w-AlN, point defect W_{i} / DD-RSH-CAM (remark: a lower state may be missing; the guest may have taken a host atom's site; spin-orbit coupling matters here, and is left out; less sure for a partly filled d or f shell; a charge may not be stable; an unsure finite-size correction; this method missed its lab check) / transition level ε(+5/+6) measured from the VBM: 0.16 eV / transition level ε(+5/+6) measured down from the CBM: 6.24 eV
dehydrated a-SiO2 (strained, exposed Si sites, 1.4 free OH nm⁻²), O atom (in C5H13AlO; bonded to C and Al, and to Si of the surface) of reacted AlMe2(OiPr) (inserted into a surface Si-O bond), coverage 0.69 per nm² / HSE06 ΔSCF on r²SCAN+rVV10 geometries (remark: its lab check passed, but had no case like this; one small patch, and a learned potential made the glass; the surface is metastable, as it has a lower form; other products may be lower) / E_B(O 1s) (adsorbate-free surface E_vac = 0, calibrated to one experimental line): 539.22 eV / binding energy offset of the oxygen 1s photoemission peak from the substrate's own peak: 1.06 eV
O-site vacancy in 2:1 In:Zn amorphous oxide (cation atomic ratio), 168-atom sample no. 2 / DD-PBE0 + transition-state theory with r²SCAN prefactors (remark: a learned potential made the glass; not checked against measurements) / log₁₀ D_q (cm² s⁻¹), q = +2, at 100 °C: -15.1 / log₁₀ D_q (cm² s⁻¹), q = +2, at 200 °C: -12.1 / log₁₀ D_q (cm² s⁻¹), q = +2, at 300 °C: -10.2 / log₁₀ D_q (cm² s⁻¹), q = +2, at 400 °C: -9.0
β-Si3N4, O_{N}-Mg_{Si} associate, in its lowest form at each charge / DFT-HSE06 (remark: the supercell may bias an open shell's anisotropy; not checked against measurements) / rate of change of formation energy with (001) in-plane biaxial tensile strain at charge 0: -224 meV/% / dE_f/dε for uniaxial stress ∥ [100] (ε > 0 in tension, q = 0, min. over orientations): -79 meV/% / dE_f/dε for uniaxial stress ∥ [100] (ε > 0 in tension, q = 0, max. over orientations): -54 meV/%
twin boundary on (121) in C54 TiSi2, with a the shortest axis and c the longest / DFT-r2SCAN (remark: not checked against measurements) / γ_GB: 1.201 J/m² / area-normalized excess volume: 0.22 Å
Ti-substituted wurtzite GaN (cation-site fraction 12.5%) with compensating cation vacancies (cation-site fraction 4.17%), stress-free, one quasi-random Ga40Ti6N48 cell / DFT-HSE06 (remark: not checked against measurements) / unit-cell dimension a: 3.203 Å / c-axis length: 5.172 Å
amorphous SiO2 on amorphous InGaZnO4 (model 2), Si atom (bonded to 3 O at 1.61 to 1.62 Å and 1 N at 1.69 Å; bonded to the added N; 5.2 Å into the amorphous SiO2 from the interface) at an O vacancy with added NH (charge 0; 6.3 Å into the amorphous SiO2 from the interface) in a stack / HSE06 ΔSCF (remark: atoms' shifts narrowly missed their lab check; one small model of the interface; the frozen core made Si's shifts 12% too large in test molecules) / Si 2p core-level shift (CLS) referenced to the same atom in the defect-free cell: -0.42 eV
InN (#186), inversion domain boundary of the type IDB* on (10-10), under 2% compressive biaxial strain in the plane, repeated every 32 Å / HSE06 on r²SCAN geometries (remark: not checked against measurements) / calculated bandgap of the fault-free crystal: 0.716 eV
(111) surface of TiN with a full oxygen overlayer where the next nitrogen layer would lie and hydrogen on every third oxygen atom, surface Ti atom (bonded to 3 O, and to 2 O of the adsorbate; 0.9 Å above the adsorbate-free surface's top heavy atom; one of 2 alike) beside intact adsorbed RuO4, coverage 1.08 per nm² / PBEsol ΔSCF on r²SCAN+rVV10 geometries (remark: its lab check passed, but had no case like this; an idealized termination; partly dissociated, with a bond stretched by over 18%; its calibration, in a metal, may not carry over; a bond of the surface opens) / Ti 2p3/2 core-level binding energy (CLBE, Fermi-level reference, aligned to one measured peak): 455.67 eV
diamond cubic Si, N_{Si}-Au_{Si} associate, charge +1, spin 1/2, about C1 symmetry, nucleus: Si with 4 Si at 2.35 to 2.39 Å, 5.97 Å from the atom with the most spin / DFT-HSE06 / spin density integrated over the atom's Voronoi cell: 0.021 electrons / N_s↑ − N_s↓ in the atom's PAW sphere: 0.001 electrons / atomic p spin population ρ_p (PAW sphere): 0.008 electrons / d-orbital spin population in the atom's PAW sphere: 0.001 electrons
a-Al2O3 slab with 7.2 surface OH per nm², full inhibitor layer of (dimethylamino)dimethyl(octyl)silane (bound by SiMe2(nOct)(NMe2) + H* → SiC10H23* + C2H7N), 1.11 nm² cell, 2.7 molecules per nm² / r²SCAN+rVV10 (remark: one patch of a glass that a learned potential made; the slab has a lower form) / average Si-O bond length to the surface: 1.63 Å / mean charge of a molecule's largest adsorbed fragment from Bader analysis: 0.83 e / change in the cell's dipole moment from the uninhibited surface (positive if its positive end points outward): -0.02 e Å
the gas-phase dissociation TaCl4(OAc)⁻ → TaCl3(OAc) + Cl⁻ / ωB97M-V//ωB97X-D3(BJ) (remark: not checked against measurements) / dissociation energy at 0 K: 2.67 eV